| Crystal | Space group | Method | Longitudinal speed of sound in a polycrystal [km/s] | Transverse speed of sound in a polycrystal [km/s] | Elastic Debye temperature [K] |
|---|---|---|---|---|---|
| CFe3Li | Pm-3m | SevenNet-l3i5 (machine-learned potential) | 5.372 | 1.772 | 272.2 |
| CoGaSc2 | P4/mmm | PBEsol | 5.515 | 3.003 | 391.9 |